DFT results

triclinic Ta3NbO6 [P-1] by HSE -> net magnetic moment μ 0.00 μ_B/atom
Ti8O5N3F8 [P4/mmm] by r2SCAN, from the optical spectrum -> free-carrier plasma frequency ωp 3.48 eV
MgHg2Cd2Se5 [I-4m2] by r2SCAN+rVV10 -> calculated VBM–CBM gap 0.50 eV
KAsP2O7 [P-1] by HSE -> calculated Eg^dir 6.48 eV, calculated band gap with SOC 6.47 eV
Sc2Hf5O13 [R3] by r²SCAN -> enthalpy of formation -3.77 eV atom⁻¹
Pd4SnAs [Pnma] by r2SCAN, from the Fermi surface -> ⟨ωp⟩ 3.64 eV
tetragonal Be3SiAs2Se2 [P-4m2] by HSE -> minimum direct CB1–CB2 splitting near the CBM (HSE06, up to 5 eV) 0.11 eV
monoclinic LiC5 [C2/m] by r²SCAN -> shear modulus 122 GPa, elastic modulus 292 GPa
CuNi4O5 [P-1] by harmonic phonons (r2SCAN+U+rVV10, with PBEsol+U's Born charges) -> lowest optical phonon frequency at Γ from r2SCAN+U (negative if imaginary) 152 1/cm, r2SCAN+U wavenumber of the highest optical mode at Γ excluding the non-analytical term 538 1/cm, minimum phonon frequency over cell-doubling q-points calculated with r2SCAN+U (negative values indicate imaginary modes) 87 1/cm, r2SCAN+U most negative phonon frequency (0 if no imaginary modes) 0 1/cm, phonon ω_max (r2SCAN+U) 580 1/cm, average vibrational frequency from r2SCAN with a Hubbard U correction 321 1/cm
rhombohedral TiMo2N2 [R-3m] by Meep, on r2SCAN -> wire-grid PER at 365 nm 40.6 dB, WGP transmission T (λ = 365 nm) 63 %
tetragonal Ca5Ni2In [I4/mcm] by r2SCAN, from the optical spectrum -> free-carrier plasma frequency ωp 1.97 eV
orthorhombic TiSnO4(011) slab [Pnc2] by r²SCAN (remark: may be polar) -> surface energy γ 1.55 J m⁻²
cubic Fe3Pt(310) slab [Pm-3n] by r²SCAN -> surface energy γ 2.27 J m⁻²
rhombohedral tin(II) oxide [R3] by r2SCAN+rVV10 -> crystal density 6.10 g/cc, cohesive energy of the solid 4.49 eV atom⁻¹ [measured: SnO (P4/nmm): density = 6.3 g/cm³, cohesive energy = 837.1 kJ/mol (atomisation enthalpy at 298 K)]
InNbO4 [P2/c] by HSE -> calculated VBM–CBM gap 4.81 eV
hexagonal LuY2Ga3O9(10-10) slab [P63cm] by r²SCAN -> surface energy γ 1.14 J m⁻²
orthorhombic Gd2YH3O3 [Imm2], temperature: 300 by Boltzmann equation in r2SCAN (remark: without scattering by spins) -> average κL at 300 K (BTE, r2SCAN) 20.79 W/(m·K), lattice thermal conductivity along the least conductive direction at 300 K (r2SCAN) 18.3 W/(m·K), anisotropy factor κ_lat(max)/κ_lat(min) at T = 300 K from the BTE with the r2SCAN meta-GGA 1.21
orthorhombic MnFeNi2B3(100) slab [Pnma] by r²SCAN -> surface energy γ 2.27 J m⁻²
monoclinic Pd3SnO8 [Pm] by r²SCAN -> enthalpy of formation -0.77 eV atom⁻¹
orthorhombic MgPd2PtAl2 [Pmc21] by r²SCAN -> second-highest principal plasma energy divided by the highest 0.92, solar absorptance αs (flat surface) 27 %, luminous transmittance in daylight (10 nm film) 53 %, plasmonic quality factor −ε1/ε2 at 800 nm 3.34, 800 nm reflectivity 89 %, polarization contrast in reflectance at 800 nm 6 points
cubic Ba2SbBr [Fd-3m] by r2SCAN+rVV10 -> volume per atom 42.0 A^3/atom
cubic palladium triphosphide [Im-3] by GGA-PBEsol -> volume per atom 16.7 A^3/atom
tetragonal Li6Cr3Be2Si6F6 [I4/mmm] by r²SCAN -> calculated VBM–CBM gap 0.10 eV
tetragonal Ge4S5 [I4/m], start: r²SCAN by G0W0 from r2SCAN -> G0W0 electron lifetime at 2 eV 14.6 fs, hot-electron inelastic mean free path at 2 eV calculated with G0W0 8.4 nm, G0W0 hole lifetime at 2 eV 6.6 fs, hole λ_inel (2 eV, G₀W₀) 2.3 nm, hot-electron inelastic mean free path at 5 eV calculated with G0W0 1.6 nm